With HSE06+D3, we obtain for a two-dimensional crystal of Lu2CAt2 (space group P-3m1) (thickness of 3 layers) an energy of cleavage of 0.25 J/m^2.
Calculations on a neutral Y-on-In antisite (site 1 of 2) in KYIn2Br6 (space group R3) (30-atom cell, from the pure elements) with MACE-MPA-0 (machine-learned potential) yield a defect formation energy of -1.02 eV.
With PBEsol, we obtain for InPdPtLa (space group P63mc) a c33 of 140.3 GPa, a c44 of 36.61 GPa, a Poisson's ratio (Hill) of 0.348, a vL (polycrystal) of 3.787 km/s, a polycrystalline transverse sound velocity of 1.827 km/s and a Debye temperature (elastic) of 220.5 K.
With HSE06, we obtain for a (010)-oriented film of Pt3CoFe2 (~11 Å slab cut parallel to {110} of the tetragonal parent structure, with Cu occupying the outermost Fe sites) a calculated E_gap of 0.00 eV.